First-principles data

At the GGA-PBEsol level, NiZr₂ in I4/mcm ([100] axis strained by +2.4%, remaining dimensions unchanged) shows a mean nearest-neighbour (NN) spacing of 2.681 Å, a smallest first-neighbour distance of nickel of 2.574 Å and a longest Ni–X distance (X = first-shell neighbor) of 2.769 Å.

According to r²SCAN, GeSi in P3̄m1 ((0001)-plane biaxial strain: +3%, cell clamped out of plane) has a mean nearest-neighbour (NN) spacing of 2.435 Å, a smallest first-neighbour distance of silicon of 2.435 Å and a longest Si–X distance (X = first-shell neighbor) of 2.437 Å.

According to GGA-PBEsol, N₂TiZr in P6̄m2 (with the lattice vectors of ZrMoN₂) has a mean nearest-neighbour (NN) spacing of 2.187 Å and an average of the 6 shortest interatomic distances from the Ti site of 2.160 Å.

According to GGA-PBEsol, B3 AlP ((001)-plane biaxial strain: +2%, cell clamped out of plane) has a mean nearest-neighbour (NN) spacing of 2.401 Å, a smallest first-neighbour distance of phosphorus of 2.401 Å and a longest P–X distance (X = first-shell neighbor) of 2.401 Å.

At the GGA-PBEsol level, AlB₃N₄ in P4̄3m (+1.12% shear deformation between [110] and [001]) shows a mean nearest-neighbour (NN) spacing of 1.630 Å, a smallest first-neighbour distance of boron of 1.608 Å and a longest B–X distance (X = first-shell neighbor) of 1.625 Å.

According to GGA-PBEsol, Al ((111)-plane biaxial strain: +1.6%, cell clamped out of plane) has a mean nearest-neighbour (NN) spacing of 2.854 Å, a smallest first-neighbour distance of aluminum of 2.854 Å and a longest Al–X distance (X = first-shell neighbor) of 2.884 Å.

At the GGA-PBEsol level, MoTaTi in P3m1 (with the lattice vectors of TaWMo) shows a mean nearest-neighbour (NN) spacing of 2.719 Å and an average of the 8 shortest interatomic distances from the Ti site of 2.772 Å.

According to GGA-PBEsol, γ-CuTi ((110)-plane biaxial strain: -3.6%, cell clamped out of plane) has a mean nearest-neighbour (NN) spacing of 2.475 Å, a smallest first-neighbour distance of titanium of 2.510 Å and a longest Ti–X distance (X = first-shell neighbor) of 3.023 Å.

At the GGA-PBEsol level, Heusler AlCu₂Sc (with the lattice vectors of ScCu₂Ga) shows a mean nearest-neighbour (NN) spacing of 2.642 Å and an average of the 8 shortest interatomic distances from the Al site of 2.642 Å.

At the GGA-PBEsol level, cubic BN ((001)-plane biaxial strain: +3%, cell clamped out of plane) shows a mean nearest-neighbour (NN) spacing of 1.594 Å, a smallest first-neighbour distance of boron of 1.594 Å and a longest B–X distance (X = first-shell neighbor) of 1.594 Å.

At the GGA-PBEsol level, rhombohedral AlF₃ (with the lattice vectors of GaF₃) shows a mean nearest-neighbour (NN) spacing of 1.825 Å and an average of the 6 shortest interatomic distances from the Al site of 1.825 Å.

According to GGA-PBEsol, Al₂CuIr in P6̄m2 (with the lattice vectors of AgCuAl₂) has a mean nearest-neighbour (NN) spacing of 2.645 Å and an average of the 12 shortest interatomic distances from the Ir site of 2.736 Å.

At the GGA-PBEsol level, kotulskite (PdTe) in P6₃/mmc ((0001)-plane biaxial strain: +1.5%, cell clamped out of plane) shows a mean nearest-neighbour (NN) spacing of 2.809 Å, a smallest first-neighbour distance of tellurium of 2.812 Å and a longest Te–X distance (X = first-shell neighbor) of 2.812 Å.

According to r²SCAN, TiTaAg2 in P-6m2 (on the lattice of TiTaCu2) has a mean nearest-neighbour (NN) spacing of 2.731 Å and an average of the 12 shortest interatomic distances from the Ag site of 2.755 Å.

At the GGA-PBEsol level, Cd₂SSe in P4̄m2 ([001] axis strained by +2%, remaining dimensions unchanged) shows a mean nearest-neighbour (NN) spacing of 2.578 Å, a smallest first-neighbour distance of selenium of 2.641 Å and a longest Se–X distance (X = first-shell neighbor) of 2.641 Å.

At the GGA-PBEsol level, CMgNi₃ in Pm3̄m ((001)-plane biaxial strain: +2%, cell clamped out of plane) shows a mean nearest-neighbour (NN) spacing of 2.063 Å, a smallest first-neighbour distance of carbon of 1.886 Å and a longest C–X distance (X = first-shell neighbor) of 1.924 Å.

According to GGA-PBEsol, GaP (with the lattice vectors of GaAs) has a mean nearest-neighbour (NN) spacing of 2.452 Å and an average of the 4 shortest interatomic distances from the P site of 2.452 Å.

According to GGA-PBEsol, HgTe in F-43m (on the lattice of CdTe) has a mean nearest-neighbour (NN) spacing of 2.812 Å and an average of the 4 shortest interatomic distances from the Hg site of 2.812 Å.

According to GGA-PBEsol, NbTaW₂ in F4̄3m (with the lattice vectors of TaW₂Mo) has a mean nearest-neighbour (NN) spacing of 2.748 Å and an average of the 8 shortest interatomic distances from the Nb site of 2.748 Å.

According to PBE+D3(BJ), orthorhombic S₂Si ((100)-plane biaxial strain: +2.4%, cell clamped out of plane) has a mean nearest-neighbour (NN) spacing of 2.152 Å, a smallest first-neighbour distance of sulfur of 2.152 Å and a longest S–X distance (X = first-shell neighbor) of 2.152 Å.

According to GGA-PBEsol, Li2CuAs in P63/mmc (on the lattice of Li2CuP) has a mean nearest-neighbour (NN) spacing of 2.428 Å and an average of the 11 shortest interatomic distances from the As site of 2.525 Å.

According to GGA-PBEsol, rock-salt HfC in Fm-3m (+3% uniaxial strain along [001], other dimensions held) has a mean nearest-neighbour (NN) spacing of 2.303 Å, a smallest first-neighbour distance of carbon of 2.303 Å and a longest C–X distance (X = first-shell neighbor) of 2.373 Å.

At the GGA-PBEsol level, hcp Cd in P6₃/mmc (+1.5% shear deformation between [0001] and [112̄0]) shows a mean nearest-neighbour (NN) spacing of 2.967 Å, a smallest first-neighbour distance of cadmium of 2.967 Å and a longest Cd–X distance (X = first-shell neighbor) of 3.251 Å.

At the GGA-PBEsol level, B2 AlCo in Pm3̄m ((001)-plane biaxial strain: -1.5%, cell clamped out of plane) shows a mean nearest-neighbour (NN) spacing of 2.420 Å, a smallest first-neighbour distance of cobalt of 2.420 Å and a longest Co–X distance (X = first-shell neighbor) of 2.420 Å.

According to r²SCAN, AuORb₃ in Pm3̄m (with the lattice vectors of K₃AuO) has a mean nearest-neighbour (NN) spacing of 2.831 Å and an average of the 2 shortest interatomic distances from the Rb site of 2.614 Å.

At the GGA-PBEsol level, AuCu3-type Ga₃Sc (with the lattice vectors of ScAl₃) shows a mean nearest-neighbour (NN) spacing of 2.879 Å and an average of the 12 shortest interatomic distances from the Ga site of 2.879 Å.

At the GGA-PBEsol level, AgAl in P4/nmm (with the lattice vectors of TiAg) shows a mean nearest-neighbour (NN) spacing of 2.804 Å and an average of the 12 shortest interatomic distances from the Al site of 2.845 Å.

According to GGA-PBEsol, GePtZr in F4̄3m ([110] axis strained by -3%, remaining dimensions unchanged) has a mean nearest-neighbour (NN) spacing of 2.613 Å, a smallest first-neighbour distance of germanium of 2.610 Å and a longest Ge–X distance (X = first-shell neighbor) of 2.649 Å.

At the GGA-PBEsol level, AsAuBa in P6₃/mmc (with the lattice vectors of BaAuSb) shows a mean nearest-neighbour (NN) spacing of 3.021 Å and an average of the 3 shortest interatomic distances from the As site of 2.741 Å.

At the GGA-PBEsol level, Hg₂SSe in P3m1 (with the lattice vectors of Cd₂SSe) shows a mean nearest-neighbour (NN) spacing of 2.554 Å and an average of the 4 shortest interatomic distances from the Hg site of 2.583 Å.

At the GGA-PBEsol level, AlAs (remark: doubtful) shows a mean nearest-neighbour (NN) spacing of 2.462 Å.

According to r²SCAN, Ag₂Mo in Immm (with the lattice vectors of MoPt₂) has a mean nearest-neighbour (NN) spacing of 2.760 Å and an average of the 12 shortest interatomic distances from the Ag site of 2.777 Å.